DFT (r2SCAN) run on AgCd2SbSe4 in Cm (remark: doubtful) finished: CBM effective mass = 0.41 m0